First-principles data

| compound | system | theory | remark | result |
|---|---|---|---|---|
| amorphous phase of InGaZnO4 | reaction In-O + HBr → In-Br + H-O of one molecule with one In-O bond, at one 2.07 Å In–O bond chosen for a low-energy product, with the attacked In bonded to 6 O and the leaving O bonded to 1 Ga and 2 In at 98° and 159° to the bond | PBE0-D3(BJ) on r²SCAN+rVV10 geometries | a learned potential made the glass; the molecule falls apart with no barrier | calculated zone-centre energy gap of the cell at the product geometry 3.46 eV |
| the reaction Si3H8* → SiH3SiHSiH3* + H* on Ni/Si-terminated NiSi(111) precovered with 1.3 iPr-amd per nm² | 1.54 nm² cell, iPr-amd: N,N'-diisopropylacetamidinate | rev-vdW-DF2 | this method missed its lab check on clean surfaces' barriers; an adsorbed state may be short-lived; only a state on top of the layer, and a chemisorbed one may have been missed; it may split as it lands; a lower path, on which other bonds change too, may exist | barrier height from the adsorbed reactant to the transition state 0.46 eV |
| sublimation Ga2(C12H26N2O2)2(Me)2(s) → Ga2(C12H26N2O2)2(Me)2(g) (C12H26N2O2 has SMILES CN(C)CCN(CC(C)(C)[O-])CC(C)(C)[O-]) | molecular crystal, sp. gr. P21/c, Z(primitive) = 2, assumed isotypic with the Al analogue | rev-vdW-DF2 | this method missed its lab check on differences between like compounds; this functional's sublimation energies depend on the pseudopotentials | ΔE_sub (static, no vibrations) 180.4 kJ mol⁻¹; ΔH_sub(298 K) estimated as ΔE_static − 2RT 175.5 kJ mol⁻¹; intermolecular cohesive energy (molecules fixed in their crystal conformation) 190.6 kJ mol⁻¹; molecular relaxation energy (gas-phase minimum minus isolated molecule at its crystal geometry) -10.1 kJ mol⁻¹ |
| Ge-I | V_Ge-C_Ge complex, lowest-energy configuration for each charge state | HSE | the spin is unsure | Fermi level above E_V at which the stable charge state changes between 0 and -1, for a hydrostatic volume change of -1.5% 0.172 eV; Fermi level above E_V at which the stable charge state changes between 0 and -1, for a hydrostatic volume change of +1.5% 0.168 eV; ε(0/-1) − E_VBM at -2% (001) biaxial strain, lowest-energy orientation 0.204 eV; ε(0/-1) − E_VBM at +2% (001) biaxial strain, lowest-energy orientation 0.047 eV; ε(0/-1) − E_VBM for the lowest-energy orientation under [110] uniaxial stress at -1% strain 0.187 eV; ε(0/-1) − E_VBM for the lowest-energy orientation under [110] uniaxial stress at +1% strain 0.150 eV |
| the reaction WO2Cl2(g) + 2/3 NH3(g) → W(s) + 1/3 N2(g) + O2(g) + 2 HCl(g) | - | RPBE//rev-vdW-DF2 | this method missed its lab check, putting depositions too far uphill | ΔE_rxn (electronic) 6.25 eV; Gibbs free energy change at 200 °C for gaseous reactants and products each at 1 bar 5.03 eV; Gibbs free energy change at 300 °C for gaseous reactants and products each at 1 bar 4.82 eV; Gibbs free energy change at 400 °C for gaseous reactants and products each at 1 bar 4.61 eV |
| otherwise H-terminated diamond (111) surface | reaction H(g) + SiH2Cl* → SiH2* + HCl(g) (abstraction by a radical) at a surface C atom, neighbouring C capped by H, 0.88 nm² simulation cell | transition-state theory on HSE06-D3(BJ)//r²SCAN+rVV10 | r2SCAN+rVV10 missed its lab check on barriers | log10 r (r in s⁻¹ per free site), from the gas phase at 1 Torr and 700 °C 3.0; log10 r (r in s⁻¹ per free site), from the gas phase at 1 Torr and 900 °C 3.4; log10 r (r in s⁻¹ per free site), from the gas phase at 1 Torr and 1100 °C 3.8 |
| elementary step SiH2Cl2* → SiHCl2* + H* on the Si termination of NbSi2(10-12) at 9.1 nm⁻² Cl precoverage | surface cell area 1.53 nm² | r²SCAN+rVV10//rev-vdW-DF2 | the same calculation in rev-vdW-DF2 missed its lab check on clean surfaces' barriers; the layer has a lower arrangement that the search missed; the surface itself rearranges; counts from the reactant's rearranged layer; the top may be too high, as its layer is in a higher form than the reactant's; the search may have missed a lower arrangement of the layer; may include a further rebuilding of the surface; the barrier may be far too high, as the top wasn't joined to the reactant; any barrier to entering the layer is left out; no saddle, as the path falls straight to the products | E_a,app along the proposed path (gas-phase reactant as reference) 1.21 eV |
| elementary step SiCl3OH* → SiCl2OH* + Cl* on the Si termination of Mo3Si(110) at 11.8 nm⁻² O precoverage | surface cell area 1.35 nm² | rev-vdW-DF2 | the layer has a lower arrangement that the search missed; the surface itself rearranges | length of the breaking Si-Cl bond in the transition state 2.57 Å; magnitude of the TS imaginary frequency with the slab atoms held fixed 89 cm⁻¹; net QTAIM charge on the adsorbate in the transition state -0.21 e; ZPVE correction to the forward barrier height -0.03 eV |